Calculated properties

Calculations on gaseous BH2F (name: fluoroborane) with G0W0@ωB97X-D3(BJ)//ωB97X-D3(BJ) (remark: not checked against measurements) yield a binding energy of occupied level 6, counted from the highest, with levels of like energy grouped of 38.2 eV.